{"compound": "filled skutterudite CeFe4P12", "space_group": "Im-3, #204", "method": "r2SCAN", "shear modulus [GPa]": 145, "Young's modulus [GPa]": 339, "Poisson ratio": 0.17, "density [g/cm³]": 5.22, "hydrostatic bulk modulus [GPa]": 169, "universal anisotropy index": 0.01, "experimental value": "bulk modulus = 162 GPa (filled skutterudite, high-pressure X-ray diffraction)"}
{"compound": "V(SO4)2", "space_group": "P1, #1", "method": "r2SCAN+U", "electron density of states mass [m_e]": 8.0, "effective density of conduction states at 300 K [per cm³]": 5.7e+20, "distance to the next conduction band of its spin [eV]": 0.02, "distance to the conduction bottom of the other spin [eV]": 0.93, "hole mass [m_e]": 16, "hole density of states mass [m_e]": 8.0}
{"compound": "Sc-Mg-Tc compound Sc2Mg2Tc", "space_group": "I4/mmm, #139", "method": "r2SCAN", "field gradient Vzz (Sc) [×10²¹ V/m²]": 1.98, "field gradient's asymmetry (Sc)": 0.00, "quadrupole coupling size (Sc) [MHz]": 10.6, "highest NQR line (Sc) [MHz]": 2.26, "field gradient Vzz (Mg) [×10²¹ V/m²]": -0.32, "field gradient's asymmetry (Mg)": 0.00}
{"compound": "K5TcO4Cl2", "space_group": "Amm2, #38", "method": "r2SCAN shifted to the HSE06 gap", "onset of direct absorption at 1 per μm [eV]": 2.80, "computed onset above band gap [eV]": 0.01, "onset of direct absorption at 10 per μm [eV]": 5.85, "direct absorption at 589 nm [per μm]": 0.00, "efficiency of an ideal solar cell 0.5 μm thick by direct absorption [%]": 6.4}
{"compound": "Ag-Au-Bi compound Ag5Au2Bi", "space_group": "Immm, #71", "method": "r2SCAN", "mean Bader charge (Ag) [e]": 0.08, "mean Bader charge (Au) [e]": -0.35, "mean Bader charge (Bi) [e]": 0.32}
{"compound": "Ti3Nb3Ge2Si", "space_group": "P-62m, #189", "method": "r2SCAN", "states at the Fermi level per eV per atom of its element (Ti 3d)": 0.88, "states at the Fermi level per eV per atom of its element (Nb 4d)": 0.58, "states at the Fermi level per eV per atom of its element (Ge 4s)": 0.004, "states at the Fermi level per eV per atom of its element (Ge 4p)": 0.053, "states at the Fermi level per eV per atom of its element (Si 3p)": 0.081}
{"compound": "Mn3FeN4 (manganese iron nitride)", "space_group": "I-42m, #121", "method": "r2SCAN", "reflectance (450 nm) [%]": 50, "reflectance (550 nm) [%]": 49, "reflectance (633 nm) [%]": 41, "reflectance (650 nm) [%]": 40}
{"compound": "Sc-Ni-Pt compound Sc5NiPt4", "space_group": "P4/mmm, #123", "method": "r2SCAN", "resistivity times mean free path along worst axis [×10⁻¹⁶ Ω m²]": 9.20}
{"compound": "AgCuPO4", "space_group": "I-4, #82", "method": "r2SCAN", "bulk over shear modulus": 2.47, "longitudinal sound speed [km/s]": 4.80, "transverse sound speed [km/s]": 2.46, "mean sound speed [km/s]": 2.75, "Debye temperature [K]": 351, "minimum lattice thermal conductivity [W/(m K)]": 0.99}
{"compound": "Cs3CoCl5 (cesium cobalt chloride)", "space_group": "I4/mcm, #140", "method": "r2SCAN+U+rVV10", "electron mass (in the ab plane) [m_e]": 45, "electron mass (along c) [m_e]": 7.8}
{"compound": "Sr-Ir-Sn compound Sr2IrSn8", "space_group": "P4/mmm, #123", "method": "r2SCAN", "states at Fermi level with spin-orbit coupling [per eV per atom]": 0.25}
{"compound": "C14H11NO2S", "space_group": "P-1, #2", "method": "r2SCAN+rVV10", "electron mass (at 23° from [111]) [m_e]": 3.7, "electron mass (at 24° from [1−1−1]) [m_e]": 13, "electron mass (at 6° from [1−11]) [m_e]": 39}